Computed values

Task: estimate the r2SCAN result for substitutional Zr on the Al sublattice at an anti-phase boundary on (110) in AlRu (space group Pm-3m) (R = 1/2[1-11], after in-plane sliding away from the ideal structure) (remark: not checked against measurements).
Answer: segregation energy (on the site nearest the fault plane, negative if bound) -0.149 eV

Q: What does optB88-vdW//rev-vdW-DF2 give for the decomposition of adsorbed Al(N(CH3)2)I2 to adsorbed AlI2 and N(CH3)2 on aluminum-terminated Al3Ti(110) (remark: this method puts whole depositions too far uphill)?
A: The reaction energy (each species adsorbed separately) is 0.22 eV.

Q: What does ωB97M-V//PBE0-D3(BJ) give for the gas-phase reaction HMe-amd → CH3NC(CH3)NCH2 + H2 (HMe-amd: N,N'-dimethylacetamidine) (remark: this method missed its lab check on main-group barriers)?
A: The activation enthalpy at 298 K (one step) is 320.1 kJ/mol.

Task: estimate the r²SCAN-D4//ωB97X-D3(BJ) result for the electron-induced heterolysis SnCl(OH)3 → SnCl(OH)2⁺ + OH⁻ in the gas phase (remark: not checked against measurements).
Answer: thermochemical threshold energy at 0 K 10.27 eV

Task: estimate the a collision-limit estimate on PBE0-D3(BJ) result for the gas-phase reaction GeMe3(CH2tBu) → GeMe3 + CH2tBu (remark: not checked against measurements).
Answer: log10 of an upper bound on the high-pressure rate constant in s⁻¹ (200 °C) -14.0, log10 of an upper bound on the high-pressure rate constant in s⁻¹ (300 °C) -8.0 and log10 of an upper bound on the high-pressure rate constant in s⁻¹ (400 °C) -3.8

Q: What does PBEsol give for the Σ5 (001) twist grain boundary in fluorite NiSi2 (remark: not checked against measurements; a lower structure may exist)?
A: The grain boundary energy is 0.964 J/m².

Q: What does ωB97M-V/C-PCM//B3LYP-D4 give for the Ge-Ge bond-breaking step in germanium etching by aqueous F⁻ (cluster model GeF3-GeH3) (3 additional explicit H₂O, etchant at 1 mol L⁻¹, associative reaction path) (remark: this method missed its lab check)?
A: The Gibbs energy of the reactant complex relative to the separated reactants (25 °C) is 43.1 kJ/mol, the Gibbs energy of the first intermediate relative to the separated reactants (adduct, 25 °C) is -25.2 kJ/mol, the Gibbs energy of the second transition state relative to the separated reactants (Ge-O forms, 25 °C) is -18.7 kJ/mol, the Gibbs energy of the second intermediate relative to the separated reactants (adduct, 25 °C) is -19.7 kJ/mol, the Gibbs energy of the third transition state relative to the separated reactants (Ge-Ge breaks and H transfer, 25 °C) is 116.0 kJ/mol and the Gibbs energy of the third intermediate relative to the separated reactants (with the bond broken and a new group on the center, 25 °C) is 110.2 kJ/mol.

Task: estimate the BEEF-vdW on rescaled rev-vdW-DF2 geometries result for fluorine ingress at the (110) face of molybdenum (the most weakly bound atom of an adsorbed layer of 5.3 F atoms/nm² (3 per cell), with the others left on the surface, from its most stable site on the surface to that 2.15 to 4.3 Å deep) (remark: not checked against measurements; the saddle leads to a state with another adatom moved).
Answer: overall barrier (without zero-point energy) 5.89 eV

Task: estimate the PBE0-D3(BJ)/SMD//B3LYP-D4 result for the Si-O bond-breaking reaction in wet etching of borosilicate glass (modeled as a SiF3-OB(OH)2 cluster) by aqueous HF (3 additional explicit H₂O, etchant at 1 mol L⁻¹, associative reaction path) (remark: this method missed its lab check).
Answer: Gibbs energy barrier at 25 °C (largest rise from the reactants or any minimum reached first) 33.2 kJ/mol and log10 of the Eyring rate per bond in s⁻¹ (25 °C, 1 mol/L of etchant) 7.0

Task: estimate the RPBE//rev-vdW-DF2 result for atomic H adsorbed on Si-terminated C54-TiSi2(111) (remark: the same calculation in rev-vdW-DF2 missed its lab check).
Answer: formation energy (against H2(g)) -0.13 eV

Q: What does r2SCAN give for an O atom (bonded to 2 In and 1 Ga; to 3 In and 1 Ga without the defect; 3.22 Å from the defect) at an O vacancy holding two H (charge +2; as one H on metal and a hydroxyl; the missing O was bonded to 2 In and 1 Ga; nearest metals Ga at 1.8 Å, In at 2.4 Å, Zn at 2.9 Å, In at 3.0 Å and In at 3.7 Å) in amorphous InGaZnO4 cooled from the melt at 270 K/ps (remark: such values missed their lab check; a learned potential made the glass)?
A: The quadrupole coupling C_Q of ¹⁷O is 4.17 MHz and the field-gradient asymmetry η is 0.44.

Task: estimate the r2SCAN result for decohesion between adjacent (110) planes in MgO (space group Fm-3m) (interlayer spacing 1.48 Å at the cut, mixed Mg/O termination on both faces) (remark: on a k-mesh that may miss the band edges).
Answer: calculated band gap (rigidly separated, far apart) 2.13 eV

Q: What does r2SCAN give for an In atom (bonded to 5 O; 3.67 Å from the defect) at interstitial H (charge -1; as H on metal; nearest metals Zn at 1.5 Å, In at 2.0 Å, In at 3.3 Å, Zn at 3.6 Å and In at 3.7 Å) in a-InGaZnO (In:Ga:Zn = 1:1:2) (remark: not checked against measurements; a learned potential made the glass; usually not the lowest form at this charge; includes a lasting rearrangement of the glass; without the cell's charged background, about 0.2 eV higher per unit of positive charge; with the core hole its sign may differ)?
A: The initial-state In 1s binding-energy shift (relative to its element's mean in the defect-free film) is -0.04 eV and the initial-state In 1s binding-energy shift (relative to the same atom without the defect) is -0.18 eV.

Q: What does r²SCAN+rVV10 give for an inhibitor layer of CF3COOH (bound by CF3COOH → C2OF3* + O* + ½ H2) on bare W(110) surface (supercell area of 1.48 nm²) (remark: this method missed its lab check on layers' densities and losses; the first product reacted further)?
A: The saturation coverage (until sites run out or further molecules gain over 2.0 eV less than the first) is 3.4 molecules per nm².

Q: What does r2SCAN give for W-doped t-Hf0.5Zr0.5O2 (P42/nmc) with 12.5% of cation sites substituted and 6.25% of cation sites vacant for charge compensation (fully relaxed, single Zr14Hf12W4O64 SQS) (remark: not checked against measurements; the tetragonal cell is distorted, and is tetragonal only on average)?
A: The mean optical permittivity is 4.96.

Task: estimate the transition-state theory on r²SCAN+rVV10 result for the reaction O-H* + RuCp2 → O-Ru(C5H5)* + CpH (RuCp2 = bis(cyclopentadienyl)ruthenium) on a-Al2O3 slab with 7.2 surface OH per nm² (1.11 nm² surface unit cell, gas-phase pressure of 10 Pa) (remark: this method missed its lab check on sticking probabilities; one patch of a glass that a learned potential made; the slab has a lower form).
Answer: log10 of the net rate per site in s⁻¹, ignoring competing reactions (150 °C) -15.9, log10 of the net rate per site in s⁻¹, ignoring competing reactions (250 °C) -13.0, log10 of the net rate per site in s⁻¹, ignoring competing reactions (350 °C) -11.0 and log10 of the net rate per site in s⁻¹, ignoring competing reactions (450 °C) -9.5